First-principles data

At the transition-state theory on RPBE//r2SCAN+rVV10 level, the etch step (*O)3Si(CH3) + HCl(g) → (*O)3SiCl + CH4(g) (HCl replacing CH3) on α-cristobalite SiO2(101) with 4.9 Si-CH3 per nm² (1.63 nm² supercell) (remark: r2SCAN+rVV10 missed its lab check on barriers) shows a common logarithm of the rate in s⁻¹ per empty site for crossing the barrier from the gas at 1 Torr and 25 °C of -34.9, a common logarithm of the rate in s⁻¹ per empty site for crossing the barrier from the gas at 1 Torr and 250 °C of -18.8 and a common logarithm of the rate in s⁻¹ per empty site for crossing the barrier from the gas at 1 Torr and 600 °C of -10.1. According to transition-state theory on HSE06-D3(BJ)//r2SCAN+rVV10, the etch step (*Si)3SiF + HF(g) → (*Si)2SiF2 + *SiH (HF breaking the Si-Si back bond) on mono-H-terminated Si(111), one H per top-layer Si (surface unit cell of 1.15 nm²) (remark: r2SCAN+rVV10 missed its lab check on barriers) has a log10 of the pseudo-first-order rate constant in s⁻¹ per free site, from the gas at 1 Torr and 25 °C of -24.5, a log10 of the pseudo-first-order rate constant in s⁻¹ per free site, from the gas at 1 Torr and 250 °C of -12.7, a log10 of the pseudo-first-order rate constant in s⁻¹ per free site, from the gas at 1 Torr and 600 °C of -6.3, a log10 of the kinetic constant in s⁻¹ for the adsorbed molecule passing over the barrier at 25 °C of -19.3 and a log10 of the kinetic constant in s⁻¹ for the adsorbed molecule passing over the barrier at 250 °C of -6.0.